Relaxed structures from a DFT study of randomly placed Al vacancies in Al3Y (P63/mmc); 6.2 per 100 lattice sites, or 8% of the Al sites

They can include metastable forms, forms that only their symmetry keeps from distorting, and reference structures, such as a clean host or a free molecule. Many lattices were held, and may come from another functional. Learned potentials proposed many of the starting structures, and made any amorphous part.

A periodic cell (132 Al and 48 Y atoms), relaxed in PBEsol with the lattice free:
180
Lattice="6.1648 10.7043 9.2324 6.1683 -10.6703 9.1896 12.3024 -0.02 -9.1898" pbc="T T T"
Al 10.858 -0.835 -5.752
Al 12.278 1.545 -5.757
Al 13.634 -0.82 -5.728
Y 15.408 -1.774 -3.455
Al 10.897 0.738 -3.468
Y 12.281 3.494 -3.489
Al 14.105 -4.547 -3.442
Y 9.16 -1.761 -3.371
Al 13.687 0.724 -3.427
Al 7.492 0.784 -3.437
Al 15.345 3.726 -3.427
Y 12.302 -3.511 -1.261
Al 13.947 -6.168 -1.153
Al 16.742 -6.145 -1.172
Al 4.81 -0.79 -1.16
Al 10.995 -0.769 -1.163
Al 6.201 1.624 -1.151
Al 9.222 -3.773 -1.149
Al 15.375 -3.731 -1.14
Al 13.726 -0.813 -1.12
Al 17.089 -0.83 -1.091
Al 12.34 1.595 -1.134
Y 9.262 1.783 -1.15
Y 15.406 1.767 -1.136
Al 10.657 4.546 -1.102
Al 13.959 4.504 -1.12
Al 16.744 4.535 -1.126
Al 15.352 6.869 -1.098
Al 15.374 -7.004 1.061
Al 16.639 -4.62 1.135
Al 10.649 -4.511 1.135
Al 13.923 -4.518 1.064
Y 3.077 -1.776 1.143
Y 9.232 -1.762 1.091
Al 4.838 0.737 1.146
Al 10.947 0.769 1.145
Al 9.282 3.739 1.147
Y 15.324 8.942 1.089
Al 17.028 -9.875 1.151
Y 18.437 -7.118 1.188
Al 7.874 -4.536 1.158
Y 15.388 -1.844 1.248
Al 12.328 -1.634 1.162
Al 17.055 0.744 1.204
Al 1.354 0.784 1.17
Al 7.59 0.832 1.153
Al 13.732 0.764 1.176
Y 12.312 3.485 1.194
Y 18.417 3.533 1.175
Y 6.205 3.58 1.184
Al 15.329 3.77 1.161
Al 16.762 6.206 1.205
Al 18.421 9.065 1.192
Y 12.321 -7.092 1.26
Y 18.424 -3.55 3.316
Al 14.491 -5.844 3.393
Al 3.086 -3.742 3.445
Al 9.227 -3.688 3.442
Y 6.139 -3.543 3.439
Al 4.823 -0.792 3.449
Al 7.549 -0.795 3.416
Al 10.625 4.591 3.43
Al 14.006 4.61 3.429
Al 9.256 6.976 3.43
Y 12.306 7.137 3.363
Al 12.308 -9.125 3.454
Y 15.362 -8.86 3.46
Al 7.842 -6.101 3.466
Al 10.586 -6.092 3.459
Al 20.163 -6.128 3.465
Y 12.34 -3.572 3.475
Al 10.939 -0.819 3.451
Al 13.698 -0.79 3.483
Al 17.083 -0.814 3.493
Al 19.815 -0.804 3.53
Al 6.189 1.604 3.465
Al 12.333 1.555 3.478
Al 18.474 1.574 3.492
Y 3.093 1.75 3.458
Y 9.268 1.798 3.471
Y 15.399 1.823 3.503
Al 4.43 4.544 3.479
Al 20.155 4.532 3.488
Al 7.881 4.572 3.473
Al 16.761 4.599 3.478
Al 15.38 7.014 3.476
Al 13.688 9.899 3.482
Y 18.482 7.152 3.552
Y 12.386 -7.067 5.646
Al 10.925 -9.871 5.731
Y 6.182 -7.142 5.747
Al 9.256 -6.922 5.751
Al 15.459 -6.901 5.77
Al 7.845 -4.521 5.757
Al 10.612 -4.535 5.758
Al 14.083 -4.475 5.782
Al 16.869 -4.498 5.82
Al 20.059 -4.523 5.776
Y 9.27 -1.768 5.785
Al 18.421 -1.798 5.772
Y 21.514 -1.78 5.849
Y 15.394 -1.739 5.818
Al 6.188 -1.585 5.766
Al 12.342 -1.58 5.773
Al 4.807 0.78 5.759
Al 7.554 0.784 5.761
Al 10.938 0.803 5.776
Al 13.698 0.796 5.803
Al 17.184 0.786 5.783
Y 6.156 3.58 5.77
Y 12.326 3.563 5.759
Y 18.484 3.599 5.75
Al 9.263 3.78 5.76
Al 15.386 3.806 5.76
Al 21.592 3.794 5.788
Al 7.897 6.15 5.76
Al 4.407 6.155 5.787
Al 10.663 6.174 5.77
Al 13.951 6.189 5.765
Al 16.715 6.175 5.768
Y 9.232 8.914 5.794
Al 12.287 9.082 5.771
Y 9.254 -8.92 8.047
Al 10.675 -6.173 8.03
Al 7.865 -6.147 8.049
Al 14.039 -6.137 8.024
Al 17.229 -0.783 8.044
Y 21.525 1.762 7.991
Al 6.166 -9.081 8.063
Al 9.246 -3.75 8.066
Al 15.437 -3.775 8.069
Y 6.15 -3.561 8.079
Y 12.318 -3.563 8.069
Al 7.531 -0.81 8.105
Al 10.986 -0.811 8.086
Al 23.284 -0.779 8.079
Al 6.176 1.585 8.069
Al 12.358 1.6 8.083
Al 18.478 1.727 8.103
Y 9.264 1.771 8.072
Y 15.414 1.816 8.059
Al 7.883 4.548 8.077
Al 10.64 4.553 8.079
Al 14.016 4.563 8.076
Al 16.82 4.559 8.084
Al 9.251 6.933 8.088
Y 6.169 7.12 8.055
Y 12.312 7.166 8.148
Al 7.543 9.897 8.094
Y 18.506 -3.6 8.299
Al 9.262 -6.954 10.344
Al 7.905 -4.574 10.346
Al 14.081 -4.487 10.346
Y 15.38 -1.706 10.279
Al 19.844 0.866 10.348
Al 10.637 -4.558 10.356
Y 9.251 -1.793 10.377
Al 12.33 -1.566 10.36
Al 18.457 -1.452 10.383
Al 7.543 0.745 10.401
Al 10.903 0.816 10.405
Al 13.68 0.809 10.357
Al 17.077 0.875 10.366
Y 12.335 3.57 10.388
Al 9.236 3.732 10.411
Al 15.405 3.789 10.379
Al 7.833 6.149 10.399
Al 10.595 6.128 10.392
Al 13.71 -0.787 12.65
Al 9.211 -3.714 12.686
Y 12.31 -3.553 12.668
Al 10.924 -0.8 12.681
Al 17.07 -0.789 12.65
Al 12.31 1.596 12.666
Y 15.372 1.826 12.679
Al 10.621 4.57 12.707
Y 9.217 1.786 12.754
Al 12.329 -1.587 14.964
Al 10.98 0.795 14.977
Al 13.705 0.809 14.972

A periodic cell (132 Al and 48 Y atoms), relaxed in PBEsol with the lattice free:
180
Lattice="-9.2966 5.3475 9.1932 -6.1873 10.6758 -9.171 -12.332 -10.6357 -4.5662" pbc="T T T"
Al -17.109 0.805 -12.659
Al -17.201 -0.722 -10.343
Al -18.527 1.646 -10.287
Y -21.619 1.802 -10.29
Y -15.457 1.805 -10.307
Al -14.091 4.535 -10.318
Y -15.456 -1.746 -8.062
Al -14.053 -4.485 -8.047
Al -12.379 -1.56 -8.021
Al -18.522 -1.51 -7.996
Al -19.884 0.847 -7.981
Al -17.132 0.845 -7.974
Al -13.77 0.848 -7.974
Al -10.993 0.829 -8.004
Y -18.546 3.605 -7.977
Y -12.361 3.596 -8.003
Al -15.45 3.736 -7.962
Al -21.634 3.765 -7.995
Al -9.277 3.782 -8.001
Al -16.811 6.117 -7.985
Al -14.084 6.122 -7.989
Al -7.939 6.14 -8.001
Al -10.653 6.156 -8.013
Y -9.313 8.919 -8.004
Al -13.995 -6.121 -5.794
Y -18.506 -3.519 -5.772
Y -6.217 7.188 -5.778
Al -15.414 -3.715 -5.74
Y -12.323 -3.536 -5.737
Al -19.914 -0.789 -5.664
Al -17.141 -0.759 -5.68
Al -13.748 -0.776 -5.727
Al -10.956 -0.77 -5.73
Al -12.343 1.63 -5.704
Y -21.589 1.814 -5.706
Y -9.216 1.791 -5.723
Al -26.451 4.601 -5.726
Al -23.054 4.555 -5.692
Al -20.274 4.58 -5.689
Al -14.086 4.55 -5.653
Al -10.643 4.565 -5.701
Al -7.874 4.596 -5.687
Al -21.645 6.938 -5.713
Al -15.445 6.943 -5.688
Al -9.279 6.943 -5.681
Y -18.523 7.13 -5.711
Y -12.366 7.134 -5.712
Al -13.76 9.882 -5.697
Al -11.02 9.886 -5.702
Al -7.577 9.905 -5.72
Al -18.507 1.641 -5.643
Y -15.458 1.811 -5.583
Al -16.823 4.541 -5.646
Al -9.283 -6.926 -3.493
Al -7.921 -4.555 -3.455
Al -6.166 -1.573 -3.464
Al -4.746 0.8 -3.515
Al -3.112 3.739 -3.463
Al -4.475 6.128 -3.472
Y -21.684 8.955 -3.482
Y -12.364 -7.135 -3.435
Al -15.433 -6.891 -3.431
Al -10.669 -4.563 -3.449
Al -16.83 -4.482 -3.41
Al -14.062 -4.526 -3.429
Y -15.409 -1.772 -3.42
Y -9.272 -1.784 -3.431
Al -18.472 -1.579 -3.377
Al -12.344 -1.573 -3.428
Al -19.846 0.85 -3.395
Al -13.643 0.796 -3.414
Al -10.939 0.821 -3.427
Al -7.534 0.794 -3.436
Al -23.238 0.871 -3.428
Y -6.184 3.53 -3.402
Y -18.623 3.637 -3.384
Y -12.275 3.608 -3.398
Al -21.673 3.769 -3.4
Al -9.211 3.839 -3.407
Al -16.839 6.105 -3.391
Al -14.005 6.122 -3.367
Al -23.078 6.185 -3.439
Al -20.28 6.2 -3.411
Al -10.661 6.22 -3.369
Y -15.465 8.878 -3.381
Y -9.295 8.949 -3.414
Al -18.558 9.087 -3.407
Al -12.38 9.079 -3.362
Al -17.132 11.521 -3.39
Al -13.788 11.475 -3.369
Al -11.024 11.48 -3.388
Y -24.741 3.56 -3.348
Y -21.532 -1.685 -3.225
Y -15.479 1.815 -1.283
Al -7.546 -0.792 -1.153
Al -4.782 -0.801 -1.184
Al -23.522 -0.534 -1.169
Al -6.165 1.572 -1.155
Al -4.468 4.558 -1.168
Al -16.804 -6.091 -1.119
Al -14.046 -6.114 -1.125
Al -10.639 -6.143 -1.144
Al -9.272 -3.767 -1.15
Al -15.426 -3.701 -1.109
Y -6.19 -3.566 -1.146
Y -12.344 -3.545 -1.125
Al -17.112 -0.756 -1.116
Al -13.764 -0.768 -1.105
Al -10.988 -0.757 -1.126
Al -18.519 1.61 -1.144
Al -12.371 1.662 -1.086
Y -21.578 1.838 -1.109
Y -9.257 1.813 -1.141
Y -3.108 1.781 -1.134
Al -16.834 4.525 -1.135
Al -14.061 4.529 -1.103
Al -23.017 4.615 -1.115
Al -20.299 4.615 -1.118
Al -10.661 4.592 -1.068
Al -7.895 4.599 -1.1
Al -15.438 6.927 -1.09
Al -21.673 7.009 -1.134
Al -9.267 7.004 -1.073
Y -18.559 7.142 -1.095
Al -19.96 9.901 -1.142
Al -17.202 9.93 -1.114
Al -13.742 9.908 -1.067
Al -18.562 12.343 -1.143
Al -12.363 12.312 -1.117
Y -18.487 -3.509 -1.029
Y -12.364 7.151 -1.005
Al -10.964 9.876 -1.044
Y -15.45 12.489 -1.004
Y -21.658 -1.739 0.951
Y -9.277 -1.775 1.148
Al -6.19 -1.585 1.15
Al -1.369 0.717 1.128
Al -17.111 0.847 1.111
Al -4.817 0.788 1.15
Al -13.782 0.859 1.146
Al -20.304 -4.502 1.155
Al -16.782 -4.537 1.176
Al -14.052 -4.512 1.17
Y -15.464 -1.746 1.215
Al -12.369 -1.565 1.155
Al -19.89 0.781 1.152
Al -10.976 0.839 1.16
Al -7.562 0.798 1.159
Y -18.586 3.582 1.158
Y -6.183 3.565 1.169
Al -15.464 3.688 1.157
Al -9.255 3.766 1.156
Al -16.854 6.098 1.162
Al -14.14 6.085 1.201
Al -10.521 6.167 1.219
Al -7.798 6.205 1.183
Y -15.516 8.896 1.171
Y -12.34 3.628 1.299
Al -13.662 11.377 1.26
Y -12.367 7.319 3.348
Al -21.658 -3.656 3.388
Y -18.55 -3.498 3.363
Al -20.026 -0.821 3.395
Al -13.721 -0.776 3.447
Al -18.506 1.563 3.424
Y -9.256 1.789 3.446
Al -16.809 4.495 3.447
Al -8.056 4.645 3.435
Al -10.966 -0.783 3.467
Al -12.355 1.542 3.453
Al -6.203 1.582 3.461
Y -15.469 1.752 3.483
Al -15.394 6.947 3.461
Al -13.911 9.935 3.503
Y -12.409 3.596 5.623
Al -13.738 0.818 5.748
Y -6.231 3.575 5.704
Al -9.335 3.731 5.749
Al -10.731 6.122 5.688
Al -10.723 4.552 8.003

A periodic cell (132 Al and 48 Y atoms), relaxed in PBEsol with the lattice free:
180
Lattice="-0.0079 -0.0067 -13.7383 -12.3071 -10.701 -0.0127 -12.3516 10.7526 -0.002" pbc="T T T"
Y -12.328 -7.14 -12.623
Al -15.402 -6.953 -12.596
Al -9.238 -6.952 -12.627
Al -16.761 -4.576 -12.614
Al -14.048 -4.58 -12.617
Al -10.614 -4.561 -12.618
Al -7.852 -4.561 -12.581
Y -21.594 -1.753 -12.607
Y -15.419 -1.779 -12.597
Y -3.089 -1.825 -12.621
Al -12.314 -1.592 -12.62
Al -6.159 -1.594 -12.578
Al -18.506 -1.542 -12.614
Al -23.312 0.844 -12.614
Al -17.126 0.844 -12.617
Al -13.698 0.819 -12.616
Al -10.913 0.827 -12.608
Al -7.526 0.799 -12.575
Al -4.777 0.81 -12.612
Al -1.405 0.8 -12.591
Al -19.893 0.858 -12.625
Y -18.483 3.625 -12.638
Y -12.357 3.601 -12.638
Y -6.186 3.564 -12.573
Al -15.417 3.795 -12.579
Al -9.276 3.773 -12.599
Al -16.796 6.191 -12.584
Al -10.654 6.166 -12.594
Al -7.902 6.159 -12.583
Al -12.365 9.148 -12.6
Y -9.213 -1.786 -12.549
Al -14.058 6.179 -12.51
Al -12.343 -9.083 -10.302
Al -14.035 -6.169 -10.282
Al -10.632 -6.161 -10.302
Al -7.855 -6.176 -10.293
Al -16.788 -6.141 -10.287
Al -15.406 -3.786 -10.299
Al -9.247 -3.805 -10.293
Y -12.334 -3.566 -10.335
Y -18.484 -3.526 -10.331
Al -13.692 -0.783 -10.317
Al -10.963 -0.758 -10.316
Al -4.845 -0.821 -10.344
Al -1.397 -0.801 -10.311
Al -23.302 -0.729 -10.315
Al -19.885 -0.736 -10.314
Al -17.134 -0.745 -10.321
Al -12.322 1.631 -10.324
Al -6.232 1.551 -10.276
Al -18.506 1.672 -10.305
Y -21.602 1.834 -10.321
Y -15.399 1.799 -10.31
Y -9.256 1.833 -10.301
Al -16.795 4.59 -10.32
Al -14.017 4.577 -10.289
Al -10.646 4.59 -10.299
Al -7.885 4.572 -10.287
Al -9.267 6.95 -10.288
Al -15.41 6.961 -10.292
Y -6.119 -3.587 -10.244
Y -3.155 1.761 -10.234
Y -12.317 7.18 -10.246
Y -9.194 -1.752 -8.09
Y -3.112 -1.805 -8.066
Al -9.262 -6.96 -7.987
Al -15.43 -6.894 -7.987
Al -7.894 -4.567 -8.016
Al -16.803 -4.519 -8.005
Al -14.015 -4.541 -8.007
Al -10.651 -4.545 -7.978
Y -15.422 -1.756 -8.043
Y -21.586 -1.727 -8.031
Al -18.519 -1.552 -8.028
Al -12.303 -1.623 -7.992
Al -6.144 -1.471 -8.004
Al -13.694 0.804 -8.008
Al -10.918 0.824 -8.002
Al -1.377 0.778 -7.997
Al -23.294 0.856 -8.006
Al -19.913 0.87 -8
Al -17.139 0.852 -8.015
Al -7.555 0.858 -8.012
Y -18.494 3.633 -7.981
Y -12.369 3.586 -8.016
Y -6.216 3.62 -7.972
Al -15.441 3.783 -8.038
Al -9.309 3.783 -7.993
Al -14.102 6.222 -8.007
Al -7.928 6.205 -8.007
Al -12.365 9.176 -8.012
Y -12.32 -7.125 -7.945
Y -6.166 -3.58 -5.819
Al -6.167 1.552 -5.767
Y -3.152 1.755 -5.802
Al -14.056 4.603 -5.755
Y -12.323 7.147 -5.797
Al -12.354 -9.168 -5.715
Al -7.915 -6.165 -5.732
Al -14.136 -6.142 -5.717
Al -15.477 -3.762 -5.748
Al -9.299 -3.732 -5.738
Y -18.511 -3.502 -5.731
Al -4.777 -0.853 -5.714
Al -1.455 -0.86 -5.73
Al -23.318 -0.777 -5.721
Al -17.113 -0.755 -5.737
Al -13.72 -0.793 -5.73
Al -10.913 -0.815 -5.729
Al -7.56 -0.796 -5.702
Al -19.893 -0.747 -5.73
Al -12.306 1.624 -5.717
Al -18.517 1.65 -5.732
Y -21.646 1.788 -5.66
Y -15.395 1.823 -5.747
Y -9.227 1.799 -5.671
Al -10.665 4.564 -5.721
Al -7.908 4.593 -5.717
Al -9.289 6.961 -5.735
Al -15.4 7.079 -5.734
Y -12.401 -3.591 -5.646
Y -12.272 -7.116 -3.541
Al -15.342 -6.922 -3.47
Al -9.202 -6.92 -3.463
Al -10.577 -4.558 -3.463
Al -16.697 -4.523 -3.475
Al -7.815 -4.523 -3.467
Al -6.167 -1.656 -3.455
Al -4.804 0.832 -3.461
Al -1.413 0.825 -3.468
Al -17.097 0.862 -3.453
Y -6.101 3.634 -3.506
Y -18.429 3.66 -3.48
Al -15.407 3.84 -3.452
Al -16.807 6.236 -3.488
Al -14.051 6.23 -3.513
Al -7.871 6.19 -3.45
Y -21.575 -1.767 -3.441
Y -9.228 -1.784 -3.41
Y -3.099 -1.776 -3.362
Y -15.423 -1.737 -3.442
Al -18.486 -1.557 -3.442
Al -12.324 -1.552 -3.445
Al -13.71 0.834 -3.443
Al -10.95 0.811 -3.434
Al -19.855 0.855 -3.447
Y -12.384 3.606 -3.395
Al -9.258 3.802 -3.447
Al -10.663 6.179 -3.425
Al -12.345 9.135 -3.442
Al -12.309 -9.118 -1.207
Al -7.837 -6.152 -1.187
Al -16.776 -6.146 -1.165
Al -14.02 -6.145 -1.209
Al -10.617 -6.147 -1.194
Al -15.393 -3.77 -1.192
Al -9.232 -3.753 -1.154
Y -12.326 -3.564 -1.196
Y -18.473 -3.528 -1.154
Al -13.704 -0.782 -1.151
Al -23.304 -0.735 -1.175
Al -19.881 -0.743 -1.165
Al -17.108 -0.739 -1.155
Al -6.161 1.615 -1.177
Al -18.491 1.67 -1.178
Y -21.612 1.825 -1.203
Y -15.403 1.843 -1.15
Y -9.194 1.796 -1.191
Y -3.078 1.811 -1.162
Al -10.617 4.582 -1.151
Al -7.849 4.57 -1.175
Al -16.608 4.721 -1.169
Y -6.138 -3.567 -1.127
Al -10.912 -0.788 -1.134
Al -7.503 -0.763 -1.146
Al -4.799 -0.764 -1.127
Al -1.373 -0.781 -1.14
Al -12.304 1.605 -1.142
Al -9.262 6.96 -1.149
Y -12.376 7.153 -1.131
